compound & symmetry & case & method & result \\
\hline
sinoite (Si2N2O) & - & +3.38% shear deformation between [001] and [100] & r²SCAN & mean nearest-neighbour distance 1.663 Å; minimum first-shell coordination distance d_min of Si 1.624 Å; distance from silicon to the furthest atom in its first coordination sphere 1.732 Å \\
titanium chromium carbide (TiCrC2) & R3m & at the lattice parameters of TiMoC2 & LDA & computed Eg 0.00 eV \\